CaCuF$_{6}$ (space group R-3), H$_{i}^{0}$ center, 32-atom simulation cell | HISS | net magnetic moment of the simulation cell (spin only): 5 Bohr magnetons | maximum atom-resolved spin moment: 1.380 Bohr magnetons